DFT results

At the r²SCAN on HSE06 geometries level, a calcium substitutional on aluminum complexed with a hafnium substitutional on aluminum (CaAl–HfAl) in alpha-aluminum(III) oxide (R-3c) (charge +1, spin 1/2, about C1 symmetry, nucleus: O with 4 Al at 1.84 to 1.98 Å, 2.79 Å from the atom with the most spin) (remark: in a test radical the isotropic part was over 25% off the all-electron value) shows a ¹⁷O isotropic hyperfine coupling constant of -4.88 MHz and a ¹⁷O anisotropic HFCC A_aniso (A∥ = A_iso + 2A_aniso) of -5.44 MHz. According to r²SCAN on HSE06 geometries, a barium substitutional on hafnium complexed with a nitrogen substitutional on oxygen (BaHf–NO) in monoclinic hafnium(IV) oxide (charge +2, spin 1/2, on the O site with 3 Hf at a mean 2.08 Å, about C1 symmetry, nucleus: O with 3 Hf at 2.10 to 2.16 Å, 2.65 Å from the atom with the most spin) (remark: in a test radical the isotropic part was over 25% off the all-electron value) has a ¹⁷O isotropic hyperfine coupling constant of -4.15 MHz and a ¹⁷O anisotropic HFCC A_aniso (A∥ = A_iso + 2A_aniso) of -3.13 MHz.